Computed values

DFT (PBEsol) gives interstitial Cu in α-Al2O3 (R-3c) (charge +2, 1 unpaired electron) (remark: sensitive to a small gap between the defect's levels) a longitudinal force constant ΦL(Cu–O) for the 2 O atoms nearest to Cu of 7.9 eV/Å², a Cu–O bond-stretching force constant k (3rd–4th closest O atoms) of 7.1 eV/Å², a Cu–O stretching force constant for the 5th to 6th nearest O atoms of 4.6 eV/Å² and a longitudinal force constant ΦL(Cu–Al) for the 2 Al atoms nearest to Cu of 9.2 eV/Å². binary-encounter-Bethe (BEB) theory on G0W0 levels//ωB97X-D3(BJ) gives gaseous BClBr2 (name: dibromochloroborane) (remark: not checked against measurements) a total ionization cross section at an incident electron energy of 100 eV of 12.5 Å², a total ionization cross section at an incident electron energy of 200 eV of 9.39 Å², a total ionization cross section at an incident electron energy of 500 eV of 5.29 Å² and a total ionization cross section at an incident electron energy of 1000 eV of 3.15 Å². r2SCAN+rVV10 gives the band of the O-H stretch of weakly hydrogen-bonded OH bonded to Si (the higher in wavenumber of 2 such; 3 modes per cell) at the reacting site before the step O-H* + Hf(OMe)4 → O-Hf(OMe)3* + MeOH on Q³ α-cristobalite SiO2(101) surface (4.9 SiOH nm⁻²) (cell area 1.6 nm²) a mean length of the bonds involved in the stretch of 0.964 Å, a Cartesian harmonic force constant k coupling the two atoms along their bond of 48.9 eV/Å² and a dHB(H···O) of 2.55 Å. PBE0-D3(BJ)/SMD//B3LYP-D4 gives the reaction of the HF2⁻ anion with AlCl2(H2O)–NHAl(OH)2(H2O) (model compound for AlN) that cleaves the Al–N linkage in water (3 additional explicit waters, etchant concentration 1 mol/L, via initial coordination of the entering group to the metal) (remark: this method missed its lab check; the change with temperature is unreliable; the metal has fewer neighbors than in many solids, so may react far more easily than its film; the metal may hold too few waters; ωB97M-V's barriers on metals are below measured ones; forms with a further bridge, which can be much lower, were left out) a log10 of the Eyring rate constant per bond (s⁻¹) at 80 °C and 1 M etchant of 3.4. detailed balance with unit sticking on optB88-vdW//rev-vdW-DF2 gives Rh(100) with adsorbed H2O (remark: the same calculation in rev-vdW-DF2 missed its lab check on binding energies) a common logarithm of the desorption rate coefficient k_des in s⁻¹ at 200 °C of 9.6, a common logarithm of the desorption rate coefficient k_des in s⁻¹ at 300 °C of 10.4 and a common logarithm of the desorption rate coefficient k_des in s⁻¹ at 400 °C of 10.9. RPBE on rescaled r2SCAN geometries gives a free-standing 1.07 nm thick (001) film of TiSi2 (Fddd) (with a the shortest axis and c the longest, 5 atomic layers, with 5.1 Cl atoms/nm² adsorbed in an ordered layer on the top face, 300 K, current along [100]) (remark: not checked against measurements) a conductance per unit width in the ballistic limit of 5.39 G₀/nm, an area-normalized ballistic conductance of 0.388 ×10¹⁵ S/m², a ballistic conductance per unit area relative to bulk of 0.586 and a conductivity normalised by its bulk value at the same constant τ of 0.389. PBEsol on r2SCAN geometries predicts that ordinary-density a-SiO2 from a bond-switching model, with one extra Rh atom (in charge state -1, EF = (E_VBM + E_CBM)/2, averaged over the most favourable site per cell) (remark: not checked against measurements; the glass is a bond-switching model) has an incorporation energy with respect to bulk Rh of 5.25 eV and a solution energy relative to a free Rh atom of -1.42 eV. r2SCAN meta-GGA gives a pair made of Sn substituting for Ga and the H interstitial (Sn_{Ga}–H_{i}) in wurtzite GaN (charge-state-specific ground-state geometry) (remark: not checked against measurements) a lowest eigenvalue of the elastic dipole tensor in charge state 0 (positive for lattice expansion) of 10.3 eV, an intermediate principal elastic dipole component, charge 0 (sign convention: positive = expansive) of 11.6 eV and a largest principal value of the elastic dipole tensor in charge state 0 (positive for lattice expansion) of 13.9 eV. LAK on r2SCAN geometries gives an In atom (bonded to 6 O; to 5 O without the defect; 2.55 Å from the defect) at interstitial H (charge -1; as a hydroxyl; nearest metals In at 2.4 Å, In at 2.5 Å, In at 2.5 Å, In at 2.6 Å and Ga at 3.0 Å) in amorphous In-Ga-O with In:Ga = 2:1 (remark: such values missed their lab check, which had only other elements; a learned potential made the glass; metals trap two of the electrons, and in HSE06 such forms are almost never as stable as charge +1; includes a lasting rearrangement of the glass) a quadrupole coupling constant C_Q of ¹¹⁵In of 113 MHz. r2SCAN meta-GGA gives an In atom (with a share of the trapped electrons; neighbours O at 2.11, 2.11, 2.14 and 2.18 Å; nearest metal Zn at 2.91 Å; 4.38 Å from the defect) at interstitial H (charge -1; as a hydroxyl; nearest metals Zn at 2.5 Å, Zn at 2.7 Å, In at 2.8 Å, In at 2.8 Å and In at 2.9 Å) in amorphous In-Zn-O with In:Zn = 5:1 (remark: not checked against measurements; a learned potential made the glass; it may ionize in a larger cell; metals trap two of the electrons, and in HSE06 such forms are almost never as stable as charge +1; without the cell's charged background, about 0.2 eV higher per unit of positive charge; with the core hole its sign may differ) an In 1s binding energy shift in the initial-state approximation, relative to the In mean in the pristine film of 0.03 eV and an initial-state In 1s core-level binding energy shift relative to the same atom in the defect-free structure of 0.07 eV. HSE06 hybrid DFT predicts that an O vacancy with added 2 H near the interface of amorphous SiO2 on amorphous InGaZnO4 (model 2) (5.7 Å from interface 2 on the amorphous SiO2 side) (remark: one site in one model; includes a wider rearrangement of the stack; the passivant doesn't stay bonded at the defect; an unsure charge correction; its depth differs with its charge; not checked against measurements) has a passivation energy gain relative to 2 free H atoms (positive = bound), for the Fermi level at EV in a-InGaZnO4 of 8.64 eV and a passivation energy gain relative to 2 free H atoms (positive = bound), for a midgap Fermi level in a-InGaZnO4 of 6.01 eV. HSE06 ΔSCF on r2SCAN+rVV10 geometries gives a Cl atom (bonded to 2 In of the surface) of reacted HfCl4 (split into Cl3Hf (on In and O) and Cl (on In)) on clean bixbyite In2O3(111) surface (adsorbate coverage of 0.56 per nm²) (remark: not checked against measurements; other products may be lower) a Cl 2p3/2 binding energy minus that of Cl bonded to Hf in gaseous HfCl4 of -2.87 eV. r2SCAN+rVV10 predicts that the reaction Si-O + H2 → Si-H + H-O of one molecule with one Si-O bond in Si30B8O72 glass (a borosilicate with cation ratio B:Si = 4:15) (one representative site, d(Si–O) = 1.63 Å, ∠Si–O–Si = 124°, attacked Si bound to 4 O, leaving O to 2 Si) (remark: this method missed its lab check on reaction energies; the glass is a bond-switching model) has a ΔrE relative to the infinitely separated molecule and glass, negative if exoergic of 1.39 eV. PBE0-D3(BJ)/SMD//B3LYP-D4 gives the aqueous cleavage of the Si-O bond of Si(OSiH3)(OH)2-OH (a cluster model of SiO2) by HO2⁻ (keeping its O-O bond) (3 further explicit waters, etchant at 1 mol/L, associative path) (remark: this method missed its lab check) a free energy of activation ΔG_act (25 °C, max. rise from reactants or any prior minimum) of 76.2 kJ/mol and a log10 of the Eyring rate constant per bond (s⁻¹) at 25 °C and 1 M etchant of -0.6. HISS predicts that near-interfacial V_N (O added) in Si3N4/Si(001) (0.3 Å from interface 1 on the amorphous Si3N4 side) (remark: one site in one model; the defect moves or rebonds away from this site; includes a wider rearrangement of the stack; its depth differs with its charge; not checked against measurements) has a binding energy referenced to a single O atom in vacuum (n-type limit with EF at the Si CBM, positive for exothermic binding) of 9.03 eV. optB88-vdW//rev-vdW-DF2 predicts that the reaction ZrCpCl3* → ZrCpCl2* + Cl* on Al-terminated D023-ZrAl3(110) (remark: the same calculation in rev-vdW-DF2 missed its lab check) has a barrier height from the adsorbed reactant to the transition state of 0.11 eV and an apparent activation energy relative to the gas-phase reactant of -1.55 eV. r2SCAN meta-GGA predicts that an extra Ir atom in amorphous SiOₓ with x = 1.75 (q = -1, ensemble mean over amorphous models, lowest-energy site in each) (remark: the glass is a bond-switching model) has a total magnetization of 0.0 Bohr magnetons. optB88-vdW//rev-vdW-DF2 gives Si(CH3)2* dissociating to SiCH3* + CH3* on Al/Cu-terminated θ-CuAl2 (101) (remark: not checked against measurements) a surface reaction energy ΔE, each adsorbate in its own cell of 0.25 eV. DFT (PBEsol) gives polar orthorhombic (Pca21) ZrO2 with C on 1.56% of the anion sites and compensating vacancies on 1.56% of the O sites (stress-free, Zr32CO62 cell, single domain, axis 1 the long one and 3 along the polarization as counted from fluorite) (remark: not checked against measurements) a stiffness matrix element C44 of 74 GPa, a stiffness matrix element C55 of 72 GPa and a stiffness matrix element C66 of 102 GPa. r2SCAN+rVV10 gives tetragonal (P42/nmc) ZrO2 with Ba on 3.12% of the cation sites and Mo on 3.12% of the cation sites (stress-free, one quasi-random Zr30BaMoO64 cell) (remark: this method missed its lab check) a mean strain-clamped static permittivity, electronic plus ionic of 42.4, a minimum principal static dielectric constant (clamped, constant strain) of 20.7, an intermediate principal value of the clamped static dielectric tensor of 49.5 and a largest eigenvalue of the static dielectric tensor at fixed strain of 56.9. PBEsol on HSE06 geometries gives Ga on Zr's site next to La on Zr's site in monoclinic ZrO2 (P21/c) (charge -1, spin 1/2, about C1 symmetry, nucleus: Ga with 5 O at 1.91 to 2.05 Å, part of the defect, 2.89 Å from the atom with the most spin) (remark: this charge is never the stable one; the isotropic part lacks core polarization) an isotropic hf interaction constant a of ⁶⁹Ga of -36.2 MHz and a b(⁶⁹Ga) (axial hf term, A∥ = a + 2b) of 0.49 MHz. HSE06 hybrid DFT predicts that Si substituting for Al (Si_{Al}) in luzonite Ga3AlAs4 (ordered alloy, chemical potentials referenced to the elemental phases) (remark: not checked against measurements) has a formation energy with the Fermi level at midgap of 1.28 eV, a stable charge state q at midgap EF of 1 e and a ΔEf(q = +1) with the Fermi energy at the VBM of 0.45 eV. HSE06-D3(BJ) on r2SCAN+rVV10 geometries gives one Se atom on free-standing monolayer h-BN with a four-atom hole (one N and its three neighbours) whose 6 rim atoms each carry one H (where it lands) a computed band gap at Γ for a periodic sheet of 74 atoms of 3.72 eV. HSE06 hybrid DFT predicts that O-deficient site (V_O) with 2 H added, close to the a-HfO2/a-SiO2 interface (2.7 Å from interface 1 on the amorphous HfO2 side) (remark: one site in one model) has a total spin magnetic moment (q = -1) of 1 Bohr magnetons and a highest Hirshfeld atomic spin density, on Hf, q = -1 of 0.41 Bohr magnetons. r2SCAN+rVV10 predicts that a single Ni adatom on Cu(100) under 1.5% of biaxial compression has a shortest distance to an Cu atom at the most stable adsorption site of 2.36 Å, an adatom height at the lowest-energy site, relative to the outermost atom of the clean surface of 1.58 Å, a Bader charge at the most stable site of 0.02 e and an adatom local spin magnetic moment, magnitude, by Hirshfeld analysis at the energetically most favourable site of 0.96 Bohr magnetons. HSE06 hybrid DFT gives the Ta interstitial (Ta_{i}) in ScAl7N8 (Cm, #8) (alloy with an ordered atomic arrangement) (remark: a lower state may be missing; a charge may not be stable; a further charge may be stable; this method missed its lab check) a lowest charge state that is stable of -3 e. r2SCAN meta-GGA predicts that titanium-doped 4H-SiC (P6_3mc) containing 3.0×10²¹ cm⁻³ of substitutional Ti_C (6.25% of that sublattice) (periodically repeated neutral dopants, k site coordinated by 4 Si, r2SCAN lattice constants of the pristine host, site symmetry m, no SOC) (remark: not checked against measurements; the structure may be peculiar to so small a cell) has a number of itinerant carriers in the host bands per dopant of 0.00. r2SCAN + one-dimensional multiphonon theory with HSE06 coupling predicts that Cu substituting for Ti (Cu_{Ti}) in anatase TiO2 (μ_tot(q = +1) = 4 μB, μ_tot(q = 0) = 3 μB) (remark: the same atoms are lower as another defect; the host also self-traps holes; from an extrapolated curve; such values missed their lab check badly, and real capture can be far faster) has a direct multiphonon hole capture cross-section at 300 K, charge state 0 of 9.6e-17 cm². HSE06 hybrid DFT gives a pair made of a substitutional Bi dopant and a substitutional Si dopant (Bi_{Ge}–Si_{Ge}) in diamond-cubic Ge (Fd-3m, #227) (at the measured lattice, charge +1, C3v symmetry, local vibrational mode: the highest of 2, 2-fold degenerate) a harmonic mode frequency ω (64-site supercell, Brillouin zone sampled at one point) of 407 cm⁻¹. r2SCAN+rVV10 gives the etch step (*Si)2(*SiH)Si(NH2) + HBr(g) → (*Si)(*SiH)SiBr(NH2) + *SiH (HBr breaking the Si-Si back bond) on Si(100)-(2×1), with one NH2 and one H on each dimer, and every NH2 on the same side of the row (1.18 nm² cell) (remark: not checked against measurements; a proton is already shared or passed in the adsorbed state) an energy change on adsorption of the intact reactant (negative if bound) of -1.08 eV. r2SCAN meta-GGA gives an O atom (bonded to 4 In; 2.67 Å from the defect) at an O vacancy with one H 2.7 Å away (charge -1; as H on metal; the missing O was bonded to 1 In and 2 Zn; the metals nearest to the vacant site are Zn at 1.2 Å, Zn at 1.8 Å, In at 2.3 Å, Ga at 2.9 Å and Ga at 2.9 Å) in glassy InGaZnO4 (remark: such values missed their lab check; a learned potential made the glass; metals trap two of the electrons, and in HSE06 such forms are almost never as stable as charge +1; the sign means little, as η is near 1) a C_Q(¹⁷O) of -2.63 MHz and a quadrupolar asymmetry of 0.93. r2SCAN meta-GGA predicts that an O atom (bonded to 3 Ga; 2.74 Å from the defect) at interstitial H (charge -1; as a hydroxyl; nearest metals Ga at 2.4 Å, Ga at 2.6 Å, Ga at 3.0 Å, Ga at 3.4 Å and Ga at 3.4 Å) in amorphous Ga2O3 (remark: such values missed their lab check; a learned potential made the glass; metals trap two of the electrons; includes a lasting rearrangement of the glass) has a C_Q(¹⁷O) of 5.66 MHz and a quadrupolar asymmetry of 0.11.